r2SCAN+U predicts that Pb₂CoNpO₈ (Cmmm, No. 65) has an energy above the ground-state hull of 60 meV per atom and a ρ_calc of 8.58 g/cc.
r2SCAN shifted to the HSE06 gap gives La₂SiO₄(CN₂) (P1̄, No. 2) a long-wavelength refractive index of 1.90, a high-frequency dielectric constant of 3.63, a RI at 589 nm of 1.94, a zero-frequency electronic birefringence Δn(0) of 0.272, a 589 nm birefringence of 0.299 and an Abbe's number of 38.
r2SCAN predicts that TiAl3-type TaPd₃ has a mean Bader atomic volume of tantalum of 13.1 Å^3 and a mean Bader atomic volume of palladium of 15.9 Å^3.
r2SCAN+U predicts that Na₂FeReO₆ (R3̄, No. 148) has a ⟨q_Bader⟩(Na) of 0.90 e, a ⟨q_Bader⟩(Fe) of 1.99 e, a ⟨q_Bader⟩(Re) of 3.14 e and a ⟨q_Bader⟩(O) of -1.15 e.
r2SCAN predicts that Ti₂Pd₃Ag (P4/mmm, No. 123) has an imaginary part of the dielectric constant due to interband transitions at 0.5 eV of 87, an imaginary part of the dielectric constant due to interband transitions at 0.75 eV of 56, an imaginary part of the dielectric constant due to interband transitions at 1 eV of 34, an imaginary part of the dielectric constant due to interband transitions at 1.25 eV of 25, an imaginary part of the dielectric constant due to interband transitions at 1.5 eV of 18 and an imaginary part of the dielectric constant due to interband transitions at 2 eV of 13.
r2SCAN predicts that La₂RuPd₃Ge₄ (P4̄m2, No. 115) has an imaginary part of the dielectric constant due to interband transitions at 3 eV of 8.5 and an imaginary part of the dielectric constant due to interband transitions at 5 eV of 8.3.
r2SCAN gives Pd₈AlTe₂ (C2/m, No. 12) a real part of the dielectric constant at a wavelength of 633 nm of -3.3 and an imaginary part of the dielectric constant at a wavelength of 633 nm of 18.
r2SCAN+U gives Bi₂Cr₃O₈ (P6₃mc, No. 186) a Bi 6s orbital occupancy per atom of 1.6, an E_F-referenced center of mass of the occupied Bi 6s partial DOS of -9.04 eV, a Bi 6p orbital occupancy per atom of 1.4, an E_F-referenced center of mass of the occupied Bi 6p partial DOS of -4.29 eV, a Cr 3d orbital occupancy per atom of 4.0 and an E_F-referenced center of mass of the occupied Cr 3d partial DOS of -2.69 eV.